Computed values

A Mn–vacancy defect pair (Mn_{Ga}–Va_{Ga}) in GaN (gallium nitride) (total spin moment of 5 μB in the 0 charge state and 4 μB in the -1 charge state) was studied in HISS (remark: the spin is unsure; from an extrapolated curve; such barriers missed their lab check, and real ones can be far lower), where its height of the crossing point above the initial-state minimum in the configuration coordinate diagram, hole capture at q = -1 equals 0.54 eV.
Within HSE06, an Al–vacancy defect pair (Al_{Ga}–Va_{O}) in monoclinic InGaZnO4 (IGZO) (space group P2/m, monoclinic) (ordered cations, at the O site with nearest neighbours 1 Ga + 3 In (d_avg = 2.15 Å), spin moment 0 μB in the +2 charge state and 1 μB in the +1 charge state) (remark: one charge is never the lowest (negative U); the pair isn't bound at some charges; such barriers missed their lab check, and real ones can be far lower) is found to have a height of the crossing point above the initial-state minimum in the configuration coordinate diagram, hole capture at q = +1 of 0.90 eV.
A C interstitial defect (C_{i}) in monoclinic hafnium oxide (space group P21/c, monoclinic) (total spin moment of 1 μB in the +1 charge state and 0 μB in the 0 charge state) was studied in r2SCAN (remark: such barriers missed their lab check, and real ones can be far lower), where its classical barrier for electron capture at charge state +1 (configuration-coordinate diagram) equals 0.02 eV and its Marcus activation energy for electron capture by the defect in charge state +1 equals 0.01 eV.
A vacant Zr site (Va_{Zr}) in monoclinic HfZrO4 (HZO) (space group Pc, monoclinic) (total spin moment of 1 μB in the -1 charge state and 0 μB in the -2 charge state) was studied in r2SCAN (remark: such barriers missed their lab check, and real ones can be far lower), where its classical barrier for electron capture at charge state -1 (configuration-coordinate diagram) equals 0.76 eV.
Interstitial N in beta-Si3N4 (space group P63/m) (net spin 1 μB at charge -2 and 0 μB at charge -3, in a metastable form at charge -2) was studied in HISS (remark: one charge is never the lowest (negative U); an unsure charge correction; from an extrapolated curve; such barriers missed their lab check, and real ones can be far lower), where its height of the crossing point above the initial-state minimum in the configuration coordinate diagram, hole capture at q = -3 equals 0.70 eV.
F on C's site next to a vacancy of Si in 4H-SiC (space group P63mc) (on the hexagonal site of C and the quasi-cubic site of Si, net spin 1 μB at charge 0 and 0 μB at charge -1) was studied in HISS (remark: such barriers missed their lab check, and real ones can be far lower), where its classical barrier for electron capture at charge state 0 (configuration-coordinate diagram) equals 0.35 eV, its Marcus activation energy for electron capture by the defect in charge state 0 equals 0.36 eV and its ΔEb for h⁺ capture (Marcus), initial charge state -1 equals 2.02 eV.
Within HISS, Pt on a lattice site (Pt_{Ge}) in Ge (germanium) (total spin moment of 1 μB in the -1 charge state and 0 μB in the -2 charge state) (remark: the spin is unsure; the carrier changes its orbital on the way; such barriers missed their lab check, and real ones can be far lower) is found to have a classical barrier for electron capture at charge state -1 (configuration-coordinate diagram) of 0.02 eV, a Marcus activation energy for electron capture by the defect in charge state -1 of 0.01 eV and a ΔEb for h⁺ capture (Marcus), initial charge state -2 of 0.84 eV.
Ge on Zr's site in monoclinic ZrO2 (space group P21/c) (net spin 1 μB at charge -1 and 0 μB at charge -2) was studied in DD-r2SCAN (remark: one charge is never the lowest (negative U); the host also self-traps holes; such barriers missed their lab check, and real ones can be far lower), where its height of the crossing point above the initial-state minimum in the configuration coordinate diagram, hole capture at q = -2 equals 2.01 eV and its ΔEb for h⁺ capture (Marcus), initial charge state -2 equals 1.70 eV.
Within r2SCAN, a C interstitial defect (C_{i}) in beta-gallium oxide (overall spin moment 0 μB when the defect charge is 0, 1 μB when it is -1, metastable arrangement when it is 0) (remark: a lower electronic state was found; one vibration describes it poorly; the host also self-traps holes; such barriers missed their lab check, and real ones can be far lower) is found to have a height of the crossing point above the initial-state minimum in the configuration coordinate diagram, hole capture at q = -1 of 0.68 eV.
Within HSE06, a Fe-on-Si substitution (Fe_{Si}) in α-quartz silica (space group P3221, trigonal) (overall spin moment 4 μB when the defect charge is 0, 5 μB when it is -1, metastable arrangement when it is -1) (remark: from an extrapolated curve; such barriers missed their lab check, and real ones can be far lower) is found to have a height of the crossing point above the initial-state minimum in the configuration coordinate diagram, hole capture at q = -1 of 0.45 eV.
Within DD-r2SCAN, a vacancy of Si in zinc-blende SiGe (space group F-43m) (an ordered alloy, net spin 3 μB at charge -1 and 2 μB at charge -2) (remark: the spin is unsure; the carrier changes its orbital on the way; from an extrapolated curve; such barriers missed their lab check, and real ones can be far lower) is found to have a classical barrier for electron capture at charge state -1 (configuration-coordinate diagram) of 0.02 eV and a height of the crossing point above the initial-state minimum in the configuration coordinate diagram, hole capture at q = -2 of 0.70 eV.
Within HSE06, Y on Al's site in alpha-Al2O3 (space group R-3c) (net spin 1 μB at charge +1 and 0 μB at charge 0) (remark: from an extrapolated curve; such barriers missed their lab check, and real ones can be far lower) is found to have a height of the crossing point above the initial-state minimum in the configuration coordinate diagram, hole capture at q = 0 of 0.16 eV and a ΔEb for h⁺ capture (Marcus), initial charge state 0 of 0.19 eV.
Within DD-r2SCAN, interstitial Hf in diamond cubic Si (space group Fd-3m) (net spin 2 μB at charge +2 and 3 μB at charge +1) (remark: the spin is unsure; from an extrapolated curve; such barriers missed their lab check, and real ones can be far lower) is found to have a height of the crossing point above the initial-state minimum in the configuration coordinate diagram, hole capture at q = +1 of 0.15 eV.
Si on Al's site in wurtzite AlN (space group P63mc) (net spin 1 μB at charge 0 and 0 μB at charge -1) was studied in DD-r2SCAN (remark: one charge is never the lowest (negative U); a lower electronic state was found; such barriers missed their lab check, and real ones can be far lower), where its classical barrier for electron capture at charge state 0 (configuration-coordinate diagram) equals 0.19 eV and its Marcus activation energy for electron capture by the defect in charge state 0 equals 0.16 eV.
A H interstitial defect (H_{i}) in InP (indium phosphide) (overall spin moment 1 μB when the defect charge is 0, 0 μB when it is -1, metastable arrangement when it is 0) was studied in DD-r2SCAN (remark: one charge is never the lowest (negative U); such barriers missed their lab check, and real ones can be far lower), where its classical barrier for electron capture at charge state 0 (configuration-coordinate diagram) equals 0.14 eV, its Marcus activation energy for electron capture by the defect in charge state 0 equals 0.10 eV and its ΔEb for h⁺ capture (Marcus), initial charge state -1 equals 0.01 eV.
Ga on In's site in bixbyite In2O3 (space group Ia-3) (on the In site with 6 O neighbours at a mean 2.18 Å, net spin 1 μB at charge +1 and 0 μB at charge 0) was studied in HSE06 (remark: the host also self-traps holes; from an extrapolated curve; such barriers missed their lab check, and real ones can be far lower), where its height of the crossing point above the initial-state minimum in the configuration coordinate diagram, hole capture at q = 0 equals 0.12 eV and its ΔEb for h⁺ capture (Marcus), initial charge state 0 equals 0.15 eV.